Calculated properties

According to transition-state theory on rev-vdW-DF2//r2SCAN+rVV10, the reaction O-H* + InMe3 → O-InMe2* + CH4 (InMe3 = trimethylindium) at a full inhibitor layer of aniline (bound by aniline + OH* → C6H6N* + H2O; 4.5 per nm²) on amorphous Al2O3 surface with an OH density of 7.2 nm⁻² (A = 1.11 nm², P = 10 Pa) (remark: not checked against measurements; one patch of a glass that a learned potential made; the slab has a lower form; with estimated vibrations) has an Arrhenius activation energy referenced to the adsorbed state at 250 °C of 1.54 eV, a log10[k(250 °C)/s⁻¹] for the adsorbed precursor state reacting of -5.7, a log10 of the rate constant of the reverse reaction in s⁻¹ at 250 °C of 3.9 and a lg of the reactive collision probability at the surface at 250 °C of -19.3.
At the transition-state theory on rev-vdW-DF2//r2SCAN+rVV10 level, RuO4 adsorbed on a full inhibitor layer of butyltrihydroxysilane (bound by Si(nBu)(OH)3 → SiC4H11O3* + ½ H2; 5.1 per nm²), less one molecule per cell, on clean (0001) surface of ruthenium (simulation cell cross-section 1.57 nm²) (remark: not checked against measurements; the adsorbed precursor is ionized, so this holds only at about one per cell; the reference layer relaxed to a lower form; with estimated vibrations) shows an Arrhenius activation energy of molecular desorption at 250 °C of 0.90 eV, a log10(k_des/s⁻¹) for molecular desorption at 150 °C of 4.7, a log10(k_des/s⁻¹) for molecular desorption at 250 °C of 6.8 and a log10(k_des/s⁻¹) for molecular desorption at 350 °C of 8.1.